Simulation summary

Calculations on an O atom (bonded to 3 Hf at 2.00 to 2.08 Å; 3.1 Å from the defect's centre; 4.4 Å into the monoclinic HfO2(010) from the electrode's outer plane) at interstitial O (1.7 Å into the monoclinic HfO2(010) from the electrode's outer plane) in a stack of TiN(001)/monoclinic HfO₂(010)/TiN(001) capacitor with excess oxygen (3.7 atoms/nm²) with r2SCAN ΔSCF (remark: atoms' shifts narrowly missed their lab check; one small model of the interface; includes a wider rearrangement of the stack) yield a core-level O 1s binding-energy shift (relative to the same atom without the defect) of 0.29 eV.
With r2SCAN-D4//ωB97X-D3(BJ), we obtain for gaseous SiHBrI2 (name: bromodiiodosilane) (remark: this method's mean absolute error is over its lab check's limit) a vertical ionization energy of 9.22 eV.
With r²SCAN, we obtain for a peroxide-type STH defect (q = +2) in a-InGaZnO₄ (low density, 4.75 g cm⁻³) (on atoms within a few Å of an O site at the VBM, initially bonded to Zn (1.92 Å), Zn (1.94 Å) and In (2.12 Å)) (remark: a learned potential made the glass; not checked against measurements, and a related check on crystals missed; a single hole may be bound too weakly; one site in one model; includes a lasting rearrangement of the glass; the holes would rather be in the valence band) a transition level below conduction band (+2/+1) of 1.57 eV and a transition level above valence band (+2/+1) of -0.13 eV.
Calculations on Brᵢ diffusion in bixbyite In₂O₃ (Ia-3, no. 206) (path: the lowest for long-range travel, charge +1) with GGA-PBEsol (remark: not checked against measurements) yield a migration barrier of 0.83 eV.
With transition-state theory on ωB97M-V//r2SCAN+rVV10, we obtain for the reaction N-H* + Ru(EtCp)(dmpd) → N-Ru(EtCp)* + Hdmpd (Ru(EtCp)(dmpd) = (2,4-dimethylpentadienyl)(ethylcyclopentadienyl)ruthenium) at a full inhibitor layer of acetic acid (bound by AcOH + NH2* → C2H3O2* + NH3; 4.3 per nm²) on a-Si₃N₄ surface bearing 4.3 NH₂ groups and 4.3 NH groups per nm² (in-plane cell area 1.16 nm², pressure of the gas 10 Pa) (remark: not checked against measurements; from a constrained structure, not a true saddle; its edge-sharing tetrahedra may be unusually reactive; one patch of a glass that a learned potential made; the slab has a lower form; with estimated vibrations) a Arrhenius activation energy of the reaction from the adsorbed state (250 °C) of 2.90 eV, a log10 of the rate constant of the reaction from the adsorbed state in s⁻¹ (250 °C) of -13.6, a log10 of the reverse rate constant in s⁻¹ (250 °C) of 0.6 and a log10 of the reaction probability per collision (250 °C) of -22.9.
With transition-state theory on rev-vdW-DF2//r2SCAN+rVV10 (no better than guessing on published processes), we obtain for the initial uptake of HfI4 after the inhibitor (dimethylamino)trimethylsilane (100 Pa; a full layer wherever it stays) on bare Cu(111) versus amorphous SiO2 with 4.1 OH per nm² (precursor at 10 Pa) (remark: this method missed its lab check on sticking probabilities; first steps on ideal surfaces, not a film's selectivity; one patch of a glass that a learned potential made; the reference surface relaxed to a lower form; the slab has a lower form; this approach missed its lab check on selectivity; uptake on Cu(111) may be too high; uptake on SiO2 may be too high) a log10 of the uptake rate on Cu(111) over that on SiO2 (150 °C) of 25.8 and a log10 of the uptake rate on Cu(111) over that on SiO2 (250 °C) of 21.8.
With PBEsol + Boltzmann transport with a constant relaxation time, we obtain for B2 PdAl (r²SCAN geometry) (remark: the same calculation in r2SCAN missed its lab check on Hall coefficients for a constant mean free path) an ordinary weak-field Hall coefficient at 295 K (negative if electron-like) of 0.443 ×10⁻¹⁰ m³/C.
With ωB97X-D3(BJ) (ωB97X-V for some structures), we obtain for the gas-phase oxidative addition MoCp(CO)(NO) + SiH2Cl2 → Mo(SiH2Cl)CpCl(CO)(NO) a reaction entropy at 298 K and 1 bar of -183.9 J/(mol K) and a zero-point contribution to the reaction enthalpy of 6.7 kJ/mol.
With PBE0-D3(BJ)//ωB97X-D3(BJ), we obtain for dissociative ionization of gaseous Ti(SiCl₃)Cl₃ by electron impact to give TiCl₃ + SiCl₃⁺ + 2 e⁻ (remark: not checked against measurements) a thermochemical threshold energy at 0 K of 9.64 eV.
With r²SCAN, we obtain for technetium on the silicon site in quartz (SiO₂) (P3₂21, no. 154) (lowest-energy configuration for each charge state) (remark: the spin is unsure; the supercell may bias an open shell's anisotropy; not checked against measurements) a slope of the formation energy with tensile biaxial strain in the (001) plane (charge 0) of -19 meV/%, a slope of the formation energy with tensile strain under uniaxial stress along [100] (charge 0, minimum over orientations) of -11 meV/% and a slope of the formation energy with tensile strain under uniaxial stress along [100] (charge 0, maximum over orientations) of -3 meV/%.
Calculations on hydrogen-occupied oxygen vacancy (one H) in a-In-Ga-Zn-O, metal atomic ratio In:Ga:Zn = 1:1:2 (+1 charge state, H coordinated to two Zn (1.68, 1.77 Å) and one In (2.25 Å), nearest O 2.73 Å from H) with r²SCAN (remark: a learned potential made the glass; this method's wavenumbers just missed their lab check) yield a highest harmonic wavenumber of H of 1362 cm-1 and a Bader charge of H of -0.45 e.
With ωB97X-D3(BJ), we obtain for gaseous GeOCl2⁺ (doublet, cation of: dichlorooxogermanium) a zero-point energy of 0.145 eV.
Calculations on MoO2Cl2 adsorbed on a full inhibitor layer of butanethiol (bound by BuSH → C4H9S* + H*; 0.8 per nm²) on pristine amorphous HfO₂ (1.19 nm² surface unit cell) with optB88-vdW//r2SCAN+rVV10 (remark: not checked against measurements; one patch of a glass that a learned potential made) yield a molecular adsorption energy (negative if bound) of -2.28 eV.
With r2SCAN+rVV10, we obtain for a polar Pca2_1 HfO₂(001) slab between the Ta faces of two TaN(111) electrodes shorted together (abrupt monodomain MFM stack, ferroelectric of 8 cation layers, rs-TaN strained to its lattice, P with respect to cubic fluorite) (remark: not checked against measurements) a mean out-of-plane polar cation-anion offset in the bulk of 0.29 Å.
Calculations on copper at the Σ5 (310)[001] symmetric tilt grain boundary in bcc molybdenum (site of lowest segregation energy, one solute atom per 0.78 nm²) with r²SCAN yield a shortest Cu-Mo distance from the solute of 2.55 Å, a Bader charge of the Cu solute of -0.47 e and a Voronoi volume of the Cu solute of 16.0 Å³.
Calculations on the reaction H2O(g) → O(surface) + H2(g) on H-passivated Si₀.₅Ge₀.₅(100)-2×1 (1 H/dimer atom) at an added O coverage of 6.5 atoms nm⁻² (surface unit cell of 1.23 nm²) with RPBE//r2SCAN+rVV10 (remark: r2SCAN+rVV10 missed its lab check on metals; a rebuilt layer, which a real surface needn't reach; one random arrangement of the alloy) yield a mean reaction energy (from zero up to this coverage) of -0.81 eV.